DFT results

* K2YGaBr6 (R3): r2SCAN+rVV10 Br 4p orbital occupancy per atom 5.5, band center ε_4p − E_VBM of occupied Br states -2.10 eV
* PtAu2Bi4 (#65): r2SCAN+rVV10 Pt 5d orbital occupancy per atom 9.1, centre of gravity of the occupied Pt 5d states with respect to the Fermi energy -3.39 eV, Au 5d orbital occupancy per atom 9.6, centre of gravity of the occupied Au 5d states with respect to the Fermi energy -4.78 eV, Bi 6s orbital occupancy per atom 1.9, centre of gravity of the occupied Bi 6s states with respect to the Fermi energy -11.03 eV
* C6H22Cl4N2Sn (#2): r2SCAN+rVV10 Sn 5p orbital occupancy per atom 1.4, band center ε_5p − E_VBM of occupied Sn states -2.80 eV, C 2p orbital occupancy per atom 3.3, band center ε_2p − E_VBM of occupied C states -4.20 eV, Cl 3p orbital occupancy per atom 5.6, band center ε_3p − E_VBM of occupied Cl states -1.06 eV
* Ta4Nb2Zn3C3 (#15): DFT (r2SCAN) C 2p orbital occupancy per atom 3.3, centre of gravity of the occupied C 2p states with respect to the Fermi energy -4.95 eV